DFT results

1. Hf$_2$AlSi$_2$ (Immm): the Boltzmann equation for a metal (on r2SCAN's electron-phonon coupling, with PBEsol's spin-orbit correction) electron λ$_{mfp}$ (300 K, r2SCAN, any SOC correction applied) 7.6 nm, phonon-limited electrical resistivity at 300 K (r2SCAN, including any spin-orbit correction) 24.56 μΩ·cm, 300 K resistivity of 8-nm-wide square nanowires from r2SCAN, corrected for spin-orbit interaction where applicable 34.0 μΩ·cm, Drude relaxation time at 300 K (r2SCAN, with any spin-orbit correction) 11.3 fs, ratio of the largest to the smallest principal resistivity 1.83, electron-phonon resistivity at 300 K along the direction of highest conductivity 19.38 μΩ·cm
2. Ti$_3$GeO$_8$ (C222): HSE06 formation enthalpy -2.81 eV/atom